zinc blende GaAs, pair made of a tin atom occupying a gallium lattice site and the gallium vacancy (Sn$_{Ga}$–V$_{Ga}$), charge 0, spin 1, about Cs symmetry, nucleus: As with 3 Ga at 2.44 to 2.46 Å, with the most spin by HSE06 (remark: probably depends on the cell's size; rough, as it's sensitive to the k-mesh) → quadrupole coupling eQVzz/h of ⁷⁵As 69.8 MHz, field-gradient asymmetry η 0.06